Simulation summary

r2SCAN predicts that a Ga DB (As_2O back-bonded) near Al₂O₃/In₀.₅Ga₀.₅As(001) with cation termination (0.5 Å into the In0.5Ga0.5As from interface 2, the lower cation-terminated (001) face of In0.5Ga0.5As against Al2O3, total charge 0, reaction: Ga• + H2S → Ga-SH + H) (remark: one path at one site in one model; the released atom ends up bonded, not free; the end is hardly a minimum; not checked against measurements) has an E_FS relative to neutral DB + H₂S(g) of 0.69 eV. LC-ωPBE predicts that a threefold-coordinated Si with two O and one Si neighbours and an unpaired dangling bond, near the SiO₂/Si(110) interface (1.4 Å into the amorphous SiO2 from interface 1, total charge 0, reaction: among the atoms of Si• + H2S, a step that breaks S-H and forms Si-H) (remark: one path at one site in one model; the products have a lower arrangement; not checked against measurements) has an E_FS relative to neutral DB + H₂S(g) of 0.49 eV.